DFT results

## LaMg5Ga2 (space group No. 71)
r2SCAN+rVV10 results
modulus of rigidity: 35 GPa
Young's modulus (Y): 85 GPa

## ErPt2Si (space group Pnma)
r2SCAN meta-GGA results
modulus of rigidity: 60 GPa
Young's modulus (Y): 162 GPa